Computed values

## Ni4W (space group #87)
rVV10 results
density of states N(E) averaged over approximately E_F ± 0.4 eV: 1.008 states/eV per atom